{"formula": "interstitial O near the interface of SiO2 on the polar faces of 4H-SiC (model 3)", "case": "0.3 Å into the 4H-SiC from interface 1, the Si face, (0001), of 4H-SiC against SiO2, bonded to 2 Si at charge 0, bonded to 2 Si at charge -2", "xc": "HSE", "remark": "one site in one model; a metastable level; its depth differs with its charge; this method missed its lab check", "defect level (-1/-2) above E_V of 4H-SiC [eV]": 1.35, "-1/-2 ionization level below the CBM of 4H-SiC [eV]": 1.78, "defect level (-1/-2) above E_V of a-SiO2 [eV]": 3.96, "trap level (-1/-2) below E_C of a-SiO2 [eV]": 3.51}